Simulation summary

| compound | space group | system | theory | remark | result |
|---|---|---|---|---|---|
| dissociation of adsorbed BH3 into adsorbed BH2 and H on B-precovered Rh(211) (10.3 B atoms per nm²) | - | slab area 1.07 × 10⁻¹⁴ cm² per cell | harmonic transition-state theory on rev-vdW-DF2 | this method missed its lab check on clean surfaces' barriers | log10 of the forward rate constant in s⁻¹ (200 °C) 10.4; log10 of the forward rate constant in s⁻¹ (300 °C) 11.0; log10 of the forward rate constant in s⁻¹ (400 °C) 11.4; log10 of the backward rate constant in s⁻¹ (300 °C, per site at unit coverages) 6.9; log10 of the reaction probability per collision from the gas (300 °C) 0.0 |
| Al3Hf | I4/mmm, tetragonal | unsupported nanowire of diameter 1.49 nm with its axis along [100], made, Al3Ti-type (D022), 40 atoms per axial period, composition Al30Hf10 | PBEsol on rescaled r2SCAN geometries | not checked against measurements; partly reconstructed from the ideal cut | excess energy over the bulk crystal (0 K) 0.603 eV/atom; excess energy per nominal surface area (0 K) 2.12 J/m² |
| anatase TiO2 with 3 Ta for Ti and 1 Li for Ti in 16 formula units | - | lowest arrangement found, stress-free, space group Pmm2 | r2SCAN+rVV10 | not checked against measurements | shortest lattice constant 3.796 Å; middle lattice constant 3.823 Å; longest lattice constant 9.577 Å; volume per formula unit 34.74 Å³; largest displacement from an ideal site 0.25 Å |
| reaction HI* → H* + I* on Ru(0001) precovered with 1.3 dmbd per nm² | - | 1.59 nm² cell, dmbd: 2,3-dimethylbutadiene | optB88-vdW//rev-vdW-DF2 | the same calculation in rev-vdW-DF2 missed its lab check on clean surfaces' barriers; any barrier to entering the layer is left out | energy of the transition state relative to the gas-phase reactant -0.51 eV |
| amorphous In-Ga-Zn oxide (In:Ga:Zn = 3:1:1) | - | O atom (of those within 4 Å) whose 1s level changes most at an O vacancy (charge 0) | r2SCAN meta-GGA | such values missed their lab check; a learned potential made the glass; some sites may ionize in a larger cell; some sites aren't minima in HSE06; some sites include a lasting rearrangement of the glass | size of the quadrupole coupling C_Q of ¹⁷O (mean over the 6 sites where it's bonded to 3 In) 4.96 MHz; size of the quadrupole coupling C_Q of ¹⁷O (mean over the 4 sites where it's bonded to 3 In and 1 Ga) 2.49 MHz; size of the quadrupole coupling C_Q of ¹⁷O (mean over the 3 sites where it's bonded to 1 In, 1 Ga and 2 Zn) 2.81 MHz |
| monolayer MoSe2 | - | etch step ClF3(g) → ClF2 (near the surface, with no covalent bond to it) + F (on 1 Se), where the ClF2 is held as an anion (ClF3 breaking its Cl-F bond), 1.51 nm² cell | r2SCAN+rVV10 | - | change in the cell's outward dipole (at the transition state, from the surface before the step) -0.41 e Å; change in the cell's outward dipole (with the products adsorbed, from the surface before the step) -1.14 e Å |
| undercoordinated Si atom with three C neighbours near the interface of 4H-SiC/SiO2 on the polar faces of the 4H-SiC | - | 0.8 Å into the 4H-SiC from interface 1, the Si face, (0001), of 4H-SiC against SiO2, total charge 0, reaction: Si-F + H2O → Si-OH + HF | HSE06 + transition-state theory with a kT/h prefactor | one path at one site in one model; the bonds that change differ from those named; not checked against measurements | log10 of the zero-point-corrected forward rate per second (at 125 °C) -20.0; log10 of the zero-point-corrected forward rate per second (at 400 °C) -6.3; log10 of the zero-point-corrected reverse rate per second (at 125 °C) -15.4; log10 of the zero-point-corrected reverse rate per second (at 400 °C) -3.6 |
| zincblende BN | - | substitutional magnesium on the boron site, net spin moment: 1 μB for charge 0, 0 μB for charge -1 | HISS + one-dimensional multiphonon theory with HSE06 coupling | from an extrapolated curve; near or past the s-wave limit, so it only shows fast capture; such values missed their lab check badly, and real capture can be far faster | direct multiphonon capture cross-section at 300 K (hole capture at charge -1) 5.5e-13 cm² |
| amorphous In-Ga oxide (In:Ga = 2:1) | - | O atom (neighbours Ga at 2.00 Å (which has 5 O), In at 2.11 Å (6 O), In at 2.16 Å (6 O), In at 2.21 Å (5 O)), defect-free, quenched sample 7, 1 eV broadening, energy scale calibrated to ZnO's measured peak | LAK with a full core hole on r2SCAN geometries | such values missed their lab check; a learned potential made the glass | onset of the O K-edge absorption (where the cross-section reaches 0.25 Mb) 531.75 eV; centroid of the O K-edge absorption (over 528 to 548 eV) 538.86 eV; peak energy of the O K-edge absorption (1st of 3 peaks) 533.9 eV; peak energy of the O K-edge absorption (2nd of 3 peaks) 537.3 eV; peak energy of the O K-edge absorption (3rd of 3 peaks) 540.1 eV |
| an O vacancy near the interface of orthorhombic HfO2(100) on amorphous SiO2 | - | 0.7 Å into the orthorhombic HfO2 from interface 1, total charge +2, reaction: H in the O vacancy + H on a nearby anion → the vacancy + H2 | HSE06 + transition-state theory with a kT/h prefactor | one path at one site in one model; not checked against measurements | log10 of the zero-point-corrected forward rate per second (at 125 °C) 0.2; log10 of the zero-point-corrected forward rate per second (at 400 °C) 5.6; log10 of the zero-point-corrected reverse rate per second (at 125 °C) 10.7; log10 of the zero-point-corrected reverse rate per second (at 400 °C) 11.8 |
| gas-phase dissociation MnCp(CO)(PF3) → MnCp(CO) + PF3 | - | - | B2GP-PLYP-D3(BJ)//ωB97X-D3(BJ) | not checked against measurements; a ground state's spin is unsure; spin-contaminated | bond dissociation energy at 0 K 1.58 eV |
| gas-phase dissociation PMe2(tBu) → PMe(tBu) + CH3 | - | - | ωB97M-V//ωB97X-D3(BJ) | not checked against measurements | bond dissociation energy at 0 K 3.17 eV |
| bare Ta(110) | - | band of the bend of CH bonded to two C and two Ta (mixed with the C-C stretch of CH bonded to two C and two Ta; the 6th highest in wavenumber of 9 such; 3 modes per cell) at the reacting site after the step RuCp2 → Ru(C5H5)* + C5H5*, 1.2 nm² cell | rev-vdW-DF2 | such values missed their lab check in r2SCAN+rVV10; the product may have lower forms | harmonic wavenumber (intensity-weighted mean) 857 cm-1 |
| tetragonal (P42/nmc) HfO2 co-doped with 3.12 at.% Ca and 3.12 at.% Mo (cation basis) | - | cell and ions relaxed to zero stress, single Hf30CaMoO64 SQS cell | HSE06 on r2SCAN+rVV10 geometries | not checked against measurements | calculated band gap (counting any defect levels) 3.69 eV |
| B4 ZnO | - | substitutional gallium on the zinc site complexed with substitutional silver on the zinc site, charge 0, atom: O with 1 Ga at 1.82 Å, 2 Zn at 1.96 to 1.97 Å and 1 Ag at 2.37 Å, 1.8 Å from the defect | HSE06 ΔSCF on r2SCAN geometries | such values missed their lab check | core-level O 1s binding-energy shift (relative to the perfect crystal) 0.11 eV |
| amorphous In-Ga-Zn oxide (In:Ga:Zn = 1:4:1) | - | O atom (bonded to 3 Ga at 1.85 to 2.08 Å), defect-free, quenched sample 6 | r2SCAN meta-GGA | such values missed their lab check; a learned potential made the glass | quadrupole coupling C_Q of ¹⁷O 5.38 MHz; field-gradient asymmetry η 0.22 |
| single oxygen vacancy with an added SH unit near the amorphous HfO2/amorphous In2O3 heterointerface | - | a-In2O3 side of interface 1, d = 0.6 Å | HSE06 hybrid DFT | one site in one model; the passivant doesn't stay bonded at the defect; its depth differs with its charge | net spin moment (charge state +6) 1 μB; largest Hirshfeld spin of one atom, on S (charge state +6) 0.49 μB |
| protolytic elimination of HF from TaHF4 + H2 to form TaH2F3 in the gas phase | - | - | CCSD(T)//ωB97X-D3(BJ) | the same calculation in ωB97M-V missed its lab check on transition metals' reaction enthalpies | reaction enthalpy at 298 K 175.1 kJ/mol |
| OH-terminated α-cristobalite SiO2(101) with 4.9 single Si-OH groups per nm² | - | band of the O-H stretch of hydrogen-bonded OH bonded to Si (one mode per cell) at the reacting site after the step O-SiMe3* + AlMe2(OiPr) → O-AlMe(OiPr)* + SiMe4 (earlier: SiMe3(NMe2) binds at O-H and loses NMe2 as HNMe2), computational cell 1.6 nm² in area | DFT (PBEsol) | not checked against measurements; the product may have lower forms; rough, from few k-points | infrared intensity (per cell, summed over both in-plane directions) 2300 km/mol |
| non-crystalline In-Ga oxide of metal composition In:Ga = 1:5 | - | O atom (bonded to 1 In and 2 Ga; 2.92 Å from the defect) at an O vacancy holding one H (charge -1; as H on metal; the missing O was bonded to 4 Ga; nearest metals Ga at 1.4 Å, Ga at 1.8 Å, Ga at 2.3 Å, Ga at 2.5 Å and Ga at 3.3 Å) | r2SCAN meta-GGA | not checked against measurements; a learned potential made the glass; it may ionize in a larger cell; metals trap two of the electrons, and in HSE06 such forms are almost never as stable as charge +1; without the cell's charged background, about 0.2 eV higher per unit of positive charge; with the core hole its sign may differ | initial-state O 1s binding-energy shift (relative to its element's mean in the defect-free film) 0.07 eV; initial-state O 1s binding-energy shift (relative to the same atom without the defect) -0.25 eV |
| monoclinic ZrO2 | P2_1/c, monoclinic | substitutional nitrogen on the oxygen site complexed with substitutional chlorine on the oxygen site, charge +3, spin 1/2, on the O site with 3 Zr at a mean 2.09 Å and the O site with 3 Zr at a mean 2.09 Å, about C1 symmetry, nucleus: Zr with 7 O at 2.07 to 2.29 Å, 3.02 Å from the atom with the most spin | PBEsol on HSE06 geometries | - | quadrupole coupling eQVzz/h of ⁹¹Zr -41.1 MHz; net spin on the atom (in its Voronoi cell) 0.009 electrons |
| α-Al2O3(0001) (hydroxylated, bridging OH: 15.3 nm⁻²) | - | band of the antisymmetric Si-O stretch of O bonded to two Al and Si (mixed with the rock of CH3 bonded to Si; one mode per cell) at the reacting site after the step O-H* + O-SiMe2(NMe2)* → (O)2SiMe2* + HNMe2 (earlier: SiMe2(NMe2)2 binds at O-H and loses NMe2 as HNMe2), computational cell 1.4 nm² in area | DFT (PBEsol) | the product may have lower forms | mean length of the stretching bonds 1.675 Å |
| Ge(110):H (one H per top Ge atom) after 8.8 nm⁻² of the H is displaced by Cl | - | periodic surface cell, 1.36 nm² in area | r2SCAN+rVV10 | this method missed its lab check on level shifts | shift of the vacuum level from the unmodified surface (against the potential deep in the slab) 1.85 eV |
| amorphous indium gallium zinc oxide with an atomic ratio of In:Ga:Zn = 3:2:1 | - | Zn atom (bonded to 5 O at 2.00 to 2.12 Å), quenched sample no. 4, free of defects | r2SCAN meta-GGA | such values missed their lab check; a learned potential made the glass; the sign means little, as η is near 1 | quadrupole coupling C_Q of ⁶⁷Zn 14.0 MHz; field-gradient asymmetry η 0.92 |